MACE-MPA-0+D3(BJ) (machine-learned potential) run on orthorhombic ordered Ge0.5Si0.5O2 (space group Cmmm), under +3.38% shear between [001] and [100] finished: strain energy = 6.872 meV/atom, shear stress component = 7.462 GPa
PET-OMat-S (machine-learned potential) run on AlB2-type ZrB2 (space group P6/mmm), +1.2% uniaxial strain along [11-20] finished: strain energy = 2.166 meV/atom, applied uniaxial stress (σ > 0 for tension) = 5.568 GPa
DFT (LDA) run on trigonal ordered MoSe0.25Te1.75 (space group P3m1), [1-100] axis strained uniaxially by +1% finished: strain energy = 0.969 meV/atom, applied uniaxial stress (σ > 0 for tension) = 1.283 GPa
DFT-PBEsol run on hexagonal Si3Sb4 (space group P63/m), [1-100] axis strained uniaxially by +3% finished: strain energy = 3.192 meV/atom, applied uniaxial stress (σ > 0 for tension) = 1.082 GPa
Stillinger-Weber (force field) run on wurtzite GaN (space group P63mc), +2% biaxial strain in the (0001) plane, other dimensions held finished: strain energy = 13.86 meV/atom, average in-plane stress (tensile positive) = 9.356 GPa
PET-MAD-S 1.6+D3(BJ) (machine-learned potential) run on rhombohedral ordered Sn0.2Si0.8C (space group R3m), under +1.5% shear between [1-100] and [0001] finished: strain energy = 0.918 meV/atom, shear stress component = 1.787 GPa
DFT-PBEsol run on tetragonal Ga2AlPAs2 (space group I-4m2), [100] axis strained uniaxially by +0.75% finished: strain energy = 0.408 meV/atom, applied uniaxial stress (σ > 0 for tension) = 0.864 GPa
PBE+D3(BJ) run on Mo3ReS4Se4 (space group P3m1), +1% biaxial strain in the (0001) plane finished: strain energy = 2.000 meV/atom, average in-plane stress (tensile positive) = 1.906 GPa
PET-MAD-S 1.6+D3(BJ) (machine-learned potential) run on W2Mo2S3Te5 (space group Pm), +1.5% uniaxial strain along [100], other dimensions held finished: strain energy = 2.211 meV/atom, applied uniaxial stress (σ > 0 for tension) = 2.038 GPa
PET-OMAD-S (machine-learned potential) run on orthorhombic W2MoO9 (space group Cmmm), +2.25% (001) biaxial strain, out-of-plane dimension fixed finished: strain energy = 20.24 meV/atom, average in-plane stress (tensile positive) = 9.208 GPa
PET-MAD-S 1.6 (machine-learned potential) run on AuCuIn (space group Cmcm), +1% biaxial strain in the (001) plane finished: strain energy = 1.220 meV/atom, average in-plane stress (tensile positive) = 1.123 GPa
PET-OMat-S (machine-learned potential) run on orthorhombic Na4AgCl5 (space group Immm), [010] axis strained uniaxially by -1% finished: strain energy = 0.289 meV/atom, applied uniaxial stress (σ > 0 for tension) = -0.416 GPa
PET-OMAD-S (machine-learned potential) run on monoclinic Sc6AlInN8 (space group P2/m), [010] axis strained uniaxially by -0.5% finished: strain energy = 0.304 meV/atom, applied uniaxial stress (σ > 0 for tension) = -1.791 GPa
PET-OMat-S (machine-learned potential) run on thortveitite-type In2Si2O7, +3% isotropic strain within the (100) plane finished: strain energy = 15.55 meV/atom, average in-plane stress (tensile positive) = 6.508 GPa
PET-OMAD-S (machine-learned potential) run on β-MoSi2 (space group P6222), +3.6% biaxial strain in the (0001) plane, other dimensions held finished: strain energy = 44.33 meV/atom, average in-plane stress (tensile positive) = 13.60 GPa
MACE-MPA-0+D3(BJ) (machine-learned potential) run on TaNbAs2 (space group Imm2), +1.6% biaxial strain in the (100) plane finished: strain energy = 8.653 meV/atom, average in-plane stress (tensile positive) = 4.973 GPa
WC run on cubic perovskite BaTiO3, +2% isotropic strain within the (001) plane finished: strain energy = 10.60 meV/atom, average in-plane stress (tensile positive) = 6.439 GPa
PET-OMat-S (machine-learned potential) run on Co3Ni4Cu3 (space group P3m1), -1% biaxial strain in the (0001) plane finished: strain energy = 2.749 meV/atom, average in-plane stress (tensile positive) = -4.062 GPa
DFT-PBEsol run on stannite Cu2ZnSnSe4, -1.5% isotropic strain within the (100) plane finished: strain energy = 2.362 meV/atom, average in-plane stress (tensile positive) = -1.092 GPa
DFT-PBEsol run on tetragonal Mg2AgSn2 (space group I41/amd), +1.5% isotropic strain within the (100) plane (remark: doubtful) finished: strain energy = 2.975 meV/atom
DFT (r2SCAN) run on tetragonal ordered InP0.5As0.5 (space group P-4m2), [001] axis strained uniaxially by +2% finished: strain energy = 1.895 meV/atom, applied uniaxial stress (σ > 0 for tension) = 1.165 GPa
PET-MAD-S 1.6 (machine-learned potential) run on KCoNiIn9 (space group P-6m2), -1.2% biaxial strain in the (10-10) plane finished: strain energy = 2.069 meV/atom, average in-plane stress (tensile positive) = -1.194 GPa
GFN1-xTB (tight binding) run on orthorhombic GaAl6PAs6 (space group Imm2), under +4.5% shear between [010] and [100] finished: strain energy = 2.687 meV/atom, shear stress component = 0.876 GPa
rigid-ion Morse (force field) run on monoclinic ordered Mg0.125Zn0.875O (space group Pm), [001] axis strained uniaxially by -1% finished: strain energy = 0.370 meV/atom, applied uniaxial stress (σ > 0 for tension) = -1.011 GPa